B_C in 4H-silicon carbide (4H polytype, charge 0, spin 1/2, on the quasi-cubic site of C, about C1 symmetry, nucleus: C with 4 Si at 1.87 to 1.90 Å, 3.15 Å from the atom with the most spin) was studied in DD-PBE0 on HSE06 geometries, where its isotropic ¹³C hyperfine coupling a equals 1.98 MHz, its axial ¹³C hyperfine coupling b (A∥ = a + 2b) equals 2.82 MHz and its net spin on the atom (in its Voronoi cell) equals 0.023 electrons.

The bound B–vacancy pair, with the vacancy on the Ti site, in cubic TiN (titanium nitride) in Fm-3m (B adjacent to 3 N, counting the cost of creating the vacancy, α-rhombohedral boron as B source, pure Ti as sink for the removed atom) was studied in PBEsol on rescaled r2SCAN geometries (remark: not checked against measurements), where its solution energy (without zero-point energy) equals 4.48 eV.

Within PBEsol + Boltzmann transport with a constant mean free path, monoclinic HfTe3 (hafnium tritelluride) in P21/m (r2SCAN-relaxed structure, b < a < c) (remark: not checked against measurements; without dispersion, so weakly bound layers or chains may lie too far apart) is found to have a transverse orbital magnetoresistance Δρ/ρ (averaged over three axes, with field times mean free path at 100 T nm) of 1.7 %, a transverse orbital magnetoresistance Δρ/ρ (averaged over three axes, with field times mean free path at 1000 T nm) of 40 %, a longitudinal orbital magnetoresistance Δρ/ρ (averaged over three axes, with field times mean free path at 100 T nm) of 0.90 % and a longitudinal orbital magnetoresistance Δρ/ρ (averaged over three axes, with field times mean free path at 1000 T nm) of 14 %.

a lone Ru adatom at a B step of Ru(0001) whose edge carries Co in every third site, the step having a triangular microfacet was studied in RPBE (remark: functionals disagree on its spin; the added element's arrangement is assumed), where its energy at the step's foot relative to the terrace equals -0.401 eV.

Within ωB97M-V//r2SCAN+rVV10, the reaction Si2H6(g) + Cl* → SiH3* + SiH3Cl(g) (exchange with a surface group; the two bonds swap partners) at a surface Ge atom next to Si on Si(001)-(2×1):Cl (cell cross-section 2.36 nm² parallel to the surface) (remark: not checked against measurements) is found to have an adsorption energy before reaction (negative if bound) of -0.28 eV, a reaction energy (from the separated reactants to the separated products) of -0.80 eV and a reaction energy (from the separated reactants to the adsorbed products, before desorption) of -0.84 eV.

Within HSE06 on r2SCAN+rVV10 geometries, NbOI2-structured monolayer NbOCl2 (biaxially strained by +1%, homogeneous polarization reversal with the lattice clamped) (remark: not checked against measurements; not at this method's own saddle) is found to have a switching barrier of 76.27 meV per 8-atom cell.

Within r2SCAN+rVV10, the reaction TiCl4 → TiCl3* + Cl* (dissociative adsorption) on uncovered Mo(110) surface (cell cross-section 1.12 nm² parallel to the surface) (remark: this method missed its lab check on barriers; no saddle was found; the barrier from the intact adsorbed state is unknown; the path is probably at a poor site) is found to have an activation barrier (from the start of the path) of 0.00 eV.

An O atom (bonded to 4 Ga at 1.92 to 2.28 Å) in non-crystalline In-Ga oxide of metal composition In:Ga = 1:5 (defect-free, melt-quenched sample 2) was studied in r2SCAN with semicore states (remark: such values missed their lab check; a learned potential made the glass; the sign means little, as η is near 1), where its quadrupole coupling C_Q of ¹⁷O equals 1.64 MHz.

the aqueous cleavage of the Ga-O bond of Ga(OH)2(H2O)-OIn(OH)2(H2O) (a cluster model of an oxide of In, Ga, Zn or Sn, such as IGZO or ITO) by HF with H3O⁺ (explicit solvation by 3 extra waters, 1 molar etchant in preassociated form, bond from metal to entering group formed first) was studied in ωB97M-V/C-PCM//B3LYP-D4 (remark: this method missed its lab check; the metal has fewer neighbors than in many solids, so may react far more easily than its film; the metal may hold too few waters; ωB97M-V's barriers on metals are below measured ones; forms with a further bridge, which can be much lower, were left out), where its Gibbs energy barrier at 25 °C (largest rise from the reactants or any minimum reached first) equals 64.9 kJ/mol and its log10 of the Eyring rate per bond in s⁻¹ (25 °C, 1 mol/L of preassociated etchant) equals 1.4.

A surface O atom (bonded to H and Ge, and to Mo of the adsorbate; level with the adsorbate-free surface's top heavy atom) beside the adsorbed product of the step O-H* + MoO2Cl2 → O-MoO2Cl* + HCl on OH/H-terminated Ge(100)-(2×1) (one of each per dimer, all OH on the same side of the dimer row) (coverage 0.78 × 10¹⁴ cm⁻²) was studied in PBEsol ΔSCF on r2SCAN+rVV10 geometries (remark: its lab check passed, but had no case like this; the product may have lower forms), where its core-level O 1s binding energy (from the vacuum level of the adsorbate-free surface, calibrated to one measured line) equals 536.35 eV.

one Cr atom on free-standing monolayer 1T-HfSe2 with two Se vacancies, one in each face and as close as they can be (where it lands, in a periodic sheet of 46 atoms) was studied in HSE06+rVV10 on r2SCAN+rVV10 geometries (remark: the spin state depends on the k-mesh), where its highest filled level relative to the vacuum (on the atom's side) equals -4.80 eV and its lowest empty level relative to the vacuum (on the atom's side) equals -4.53 eV.

Within ωB97M-V//ωB97X-D3(BJ), H⁺ elimination from W(O)H⁺ in vacuum to yield WO (remark: not checked against measurements; a ground state's spin is unsure) is found to have a dissociation energy at 0 K of 8.18 eV.

Within ωB97M-V//ωB97X-D3(BJ), the gas-phase reaction HfCpCl3 + Si(OH)(NH2)3 → Hf(OSi(NH2)3)CpCl2 + HCl (second reactant: a molecular model of a silanol on nitride; surface modeled: silicon nitride) (remark: not checked against measurements) is found to have a reaction enthalpy at 298 K of -8.1 kJ/mol, a Gibbs energy of reaction at 100 °C and 1 bar of 10.9 kJ/mol, a Gibbs energy of reaction at 200 °C and 1 bar of 17.0 kJ/mol, a Gibbs energy of reaction at 300 °C and 1 bar of 23.1 kJ/mol and a Gibbs energy of reaction at 400 °C and 1 bar of 29.4 kJ/mol.

Within rev-vdW-DF2, the band of the antisymmetric Hf-Cl stretch of Cl bonded to Hf (2 modes per cell) at the reacting site after the step Si-H* + HfCl4 → Si-HfCl3* + HCl on Si(100)-(2×1):H with one H bonded to each Si of every dimer (cell covering 1.2 square nanometres) (remark: the product may have lower forms) is found to have a harmonic wavenumber (intensity-weighted mean) of 386 cm-1.

Within ωB97M-V//ωB97X-D3(BJ), gaseous MnBr(CO)3⁻ (anion of: bromotricarbonylmanganese) is found to have a ground-state spin multiplicity of 2.

HfCl4/α-cristobalite SiO2(101) with 4.9 Si–CH3 nm⁻² (adsorbed as the whole molecule, 0.61 per square nanometre) was studied in r2SCAN+rVV10, where its deformation energy of the surface equals 0.01 eV, its deformation energy of the adsorbate equals 0.02 eV, its interaction energy of the deformed adsorbate and surface equals -0.35 eV, its nonlocal dispersion term of the adsorption energy equals -0.25 eV, its zero-point energy change on adsorption equals 0.01 eV and its highest harmonic wavenumber of the adsorbate equals 395 cm-1.

Within PBEsol ΔSCF on r2SCAN+rVV10 geometries, a Mo atom (in Cl2MoO; bonded to O and 2 Cl, and to 2 Co of the surface) of the adsorbed product of the step MoO2Cl2 → MoOCl2* + O* on pristine cobalt (0001) substrate (coverage 1.19 × 10¹⁴ cm⁻²) (remark: its lab check passed, but had no case like this; its calibration, in a metal, may not carry over; the product may have lower forms; about the mean of a spin-split line; less sure for a transition metal in a compound) is found to have a core-level Mo 3d5/2 binding energy (from the Fermi level, calibrated to one measured line) of 228.88 eV.

MgO in Fm-3m was studied in DFT-r2SCAN, where its distance from Mg to O (the 6 nearest O) equals 2.10 Å and its stretching force constant between Mg and O (the 6 nearest O) equals 1.4 eV/Å².

gaseous GeH2(OMe)2 (name: dimethoxygermane) was studied in ωB97X-D3(BJ), where its zero-point energy equals 2.742 eV.

Pca2_1 HfO2:Y with 6.25% Y on the cation sublattice and 1.56% compensating plus 1.56% uncompensated V_O on the O sublattice (stress-free, one Hf30Y2O62 SQS, homogeneous ferroelectric reversal, oxygen shifting across the cation planes via the Pbcm phase) was studied in HSE06 on r2SCAN+rVV10 geometries, where its calculated band gap (at the transition state) equals 1.80 eV.

Within r2SCAN ΔSCF on r2SCAN+rVV10 geometries, an O atom (bonded to H and C, and to Hf of the surface; donating an H bond to O) of intact adsorbed MeOH on fluorinated monoclinic HfO2(001) surface with 7.6 bridging F atoms per nm² (coverage 0.95 × 10¹⁴ cm⁻²) (remark: its lab check passed, but had no case like this; one of several forms of this termination; the surface is metastable, as it has a lower form) is found to have a core-level O 1s binding energy (from the vacuum level of the adsorbate-free surface, calibrated to one measured line) of 539.39 eV, a core-level O 1s binding-energy shift (relative to the substrate's own line) of 2.95 eV, an initial-state part of the O 1s shift (relative to the substrate's own line) of 1.33 eV and a final-state (screening) part of the O 1s shift (relative to the substrate's own line) of 1.62 eV.

Within DFT-r2SCAN, Fe_Si in β-silicon nitride in P63/m (net spin moment: 4 μB for charge 0, 5 μB for charge -1) (remark: the spin is unsure; may be a broken-symmetry spin state) is found to have a mass-weighted displacement ΔQ between the charge states (0/-1) of 0.79 amu^½ Å and a largest displacement of an atom between the charge states (0/-1) of 0.07 Å.

the fifth transition state in the aqueous oxidation of the Ge-Si bond of Ge(OH)3-SiH3 (a cluster model of SiGe) by H2O2 (3 further explicit waters, etchant at 1 mol/L, multistep oxidation; at this point: Ge-O forms, O-O breaks and H transfer) was studied in ωB97M-V/SMD//B3LYP-D4, where its intrinsic atomic orbital charge on the central Ge equals 0.99 e, its intrinsic atomic orbital charge on the leaving Si equals 1.03 e and its Ge-O Wiberg bond order (forming bond) equals 0.45.

Within DFT-HSE06, missing oxygen atom in a low-density amorphous InGaZnO4 network of 5.53 g/cm³ (model 3 (168 atoms/cell), Fermi level at E_C, reservoir ½O2) (remark: a learned potential made the glass; not checked against measurements) is found to have a formation energy at the most stable site (charge +2) of 2.49 eV and a formation energy at the most stable site (charge 0) of 2.57 eV.